Task: estimate the r²SCAN+rVV10 result for the CaGa$_4$O$_7$(100)/TiO$_2$(101) (P4$_2$/mnm) interface.
Answer: interface separation energy 2.19 J m⁻², shortest film–substrate distance 1.86 Å and interface dipole (ID) -0.251 eV

Task: estimate the r²SCAN+rVV10 result for the ZnF$_2$(100)/CuGaO$_2$(11-20) interface.
Answer: interface separation energy 1.13 J m⁻², shortest film–substrate distance 1.84 Å and interface dipole (ID) 1.91 eV

Q: What does r²SCAN with HSE06 band edges give for Zn on top of AlP(001) (remark: this method failed a lab check: a barrier's change between two contacts on one III–V crystal; this method failed a lab check: a barrier's change between two nitrides or other such compounds on Si or Ge)?
A: The electron Schottky barrier is 0.809 eV and the hole Schottky barrier is 1.45 eV.

Q: What does r²SCAN+rVV10 with HSE06 band edges give for GdTaO$_4$(001) covered by Al(110), fit 2 (remark: this method failed a lab check: a barrier's change between two metals on one substrate; 4f levels left out)?
A: The electron Schottky barrier is 0.632 eV and the hole Schottky barrier is 4.97 eV.

Q: What does r²SCAN+rVV10 with HSE06 band edges give for LiI(100) on top of As$_2$Se$_3$(010)?
A: The valence band step from the substrate to the film is -0.502 eV and the conduction band step from the substrate to the film is 2.50 eV.

Task: estimate the r²SCAN+rVV10 result for Pm-3m LiTl(110) on I4/mcm V5Si3(101).
Answer: interface separation energy 1.91 J m⁻², shortest film–substrate distance 2.61 Å and contact potential difference (CPD) -0.669 eV

Task: estimate the HSE06 + spin-orbit coupling result for the Zn$_x$Cd$_{1-x}$Se (x = 0.375)/CdSe interface on InP(001).
Answer: conduction band step from the first layer to the second layer -0.249 eV, valence band step from the second layer to the first layer -0.0648 eV, calculated band gap of the first layer 1.62 eV and calculated band gap of the second layer 1.30 eV

Task: estimate the HSE06 with r²SCAN's spin-orbit shift result for a vertical Mg(OH)$_2$/GaSe heterostructure of monolayers.
Answer: calculated band gap of the bottom layer 2.98 eV and calculated band gap of the top layer 4.69 eV